First-principles data

r2SCAN predicts that Au4In (C2/m) has a small-sphere absorption in water over the 400–700 nm range of 23 μm²/μm³ and a small-sphere absorption in water over the 700–1350 nm range of 2.2 μm²/μm³.

r2SCAN predicts that MgTi4Rh5 (P4/mmm, tetragonal) has a mean Bader basin volume V_Bader of Mg of 5.4 Å³, a mean Bader basin volume V_Bader of Ti of 9.4 Å³ and a mean Bader basin volume V_Bader of Rh of 21.0 Å³.

r2SCAN+U gives AgNiInF6 (P-31c, trigonal) an elastic constant C11 of 109 GPa, an elastic constant C12 of 68.6 GPa, an elastic constant C13 of 40.4 GPa, an elastic constant C33 of 42.3 GPa, an elastic constant C44 of 14.5 GPa and an elastic constant C15 of 5.2 GPa.

r2SCAN predicts that CuAuO2 (P6_3/mmc, hexagonal) has a bare plasma frequency ω_pl of 3.47 eV, a root-mean-square Fermi velocity of 4.24 ×10⁵ m/s, a ρ_0λ product of 19.7 ×10⁻¹⁶ Ω m², a plasma frequency along the direction where it is lowest of 2.90 eV, a maximum plasma frequency of 3.73 eV and a ρ × λ (best axis) of 18.4 ×10⁻¹⁶ Ω m².